| Compound | Symmetry | Case | Functional | Remark | Result | experiment |
|---|---|---|---|---|---|---|
| orthorhombic Pt₈Nb₃Zr | Immm | - | SevenNet-l3i5 (machine-learned potential) | - | ΔHf -0.78 eV atom⁻¹ | - |
| monoclinic NbAgS₃ | P2₁/m | - | r²SCAN+D3(BJ) | - | average distance from the Ag site to its 2 nearest neighbors 2.472 Å | - |
| hexagonal antimony selenobromide (SbSeBr) | P6₃mc | - | HSE06+D3 | - | bulk modulus B 19 GPa | - |
| scheelite-type yttrium orthovanadate | I4₁/a | [001] axis strained uniaxially by -3% | r²SCAN | - | calculated minimum direct band gap 3.105 eV | unstrained YVO4 (I41/amd): band gap = 3.5 eV |
| tetragonal Zn₄BeS₃Se₂ | I4̄m2 | - | GGA-PBEsol | - | electron effective mass 0.17 m0 | - |
| trigonal ytterbium(II) bromide (YbBr₂) | P3̄m1 | - | HSE06+D3 | doubtful: two programs disagree under rVV10; 4f levels left out | calculated E_gap 5.79 eV | - |
| Sc4AsS3 | I4/mmm | - | r²SCAN | - | V/N 18.5 Å³ per atom | - |
| K2InH5 | P4/mmm | - | LDA | - | Voigt–Reuss–Hill shear modulus 12.65 GPa; Young's modulus E in the Hill approximation 31.55 GPa; C11 39.09 GPa; C12 1.44 GPa; C13 11.80 GPa | - |
| tetragonal GaKTe₂ | I4̄2d | - | CAM-B3LYP | - | calculated minimum direct band gap 4.404 eV | - |
| tetragonal Al₂CdZr | P4/mmm | - | HSEsol+SOC | - | bulk modulus B 109 GPa | - |
| LuCu2Ni2In | P-4m2 | - | r²SCAN | - | calculated E_gap 0.00 eV | - |
| anti-K2NiF4-type Bi₂Ca₄O | - | +1.5% axial strain along [100] at fixed cross-section | HSE | - | calculated minimum direct band gap 1.763 eV; directional harmonic mean hole mass ⟨1/mh*⟩⁻¹ 0.221 m0; strain energy per atom 1.583 meV per atom; uniaxial normal stress (compression negative) 1.399 GPa | - |
| MgZn2SeTe2 | P3m1 | - | GGA-PBEsol | - | directional harmonic mean hole mass ⟨1/mh*⟩⁻¹ 0.243 m0; Voigt–Reuss–Hill shear modulus 19.24 GPa; Young's modulus E in the Hill approximation 50.91 GPa; C11 76.73 GPa; C12 33.11 GPa | - |
| tetragonal SnCdPb₂S₄ | P4mm | - | r²SCAN | - | ΔHf -0.59 eV atom⁻¹ | - |
| monoclinic Ni₆Hf₄CdMg₃ | Pm | - | GGA-PBEsol | - | ΔHf -0.21 eV atom⁻¹ | - |
| Ba4AsCl5 | Immm | - | LDA | - | calculated minimum direct band gap 1.336 eV | - |
| rhombohedral Hg₃MgS₂Se₂ | R3m | +1% (0001) biaxial strain | r²SCAN | - | spectral reflectance at 589 nm 24.83 %; RI at 589 nm 2.850; optical extinction coefficient at a wavelength of 589 nm 0.585; RI at 193 nm 2.261; optical extinction coefficient at a wavelength of 193 nm 1.555 | - |
| monoclinic Cd₂Pb₄TeSSe₄ | C2 | +1.6% (100) biaxial strain | evGW@r²SCAN | - | calculated minimum direct band gap 1.192 eV | - |
| tetragonal Al₈Ru₂Ni₃Rh₃ | P4/mmm | ε_biax = +1% in the (001) plane, all other strains zero | GGA-PBEsol | - | electronic density of states near the Fermi level (within about 0.4 eV) 0.356 states/eV per atom; strain energy per atom 3.583 meV per atom; avg. in-plane stress (+ = tension) 4.268 GPa | - |
| tetragonal SnCaSb₂ | I4̄2d | - | PET-OMAD-S (machine-learned potential) | doubtful: the cell is unstable against strain in DFT | Voigt–Reuss–Hill shear modulus 14.51 GPa; Young's modulus E in the Hill approximation 38.29 GPa; C11 90.06 GPa; C12 53.48 GPa; C13 2.27 GPa; C33 53.48 GPa | - |
| orthorhombic AlGa₃O₆ | Cmc2₁ | - | r²SCAN | - | ΔHf -2.32 eV atom⁻¹ | - |
| Sn2PtS6 | P-3m1 | - | LDA | - | calculated E_gap 0.68 eV | - |
| monoclinic LiSb₃O₈ | C2/m | - | r²SCAN | - | calculated minimum direct band gap 0.931 eV | - |
| cubic Zn₇Ta | Fm3̄m | - | HSE | - | V/N 15.3 Å³ per atom | - |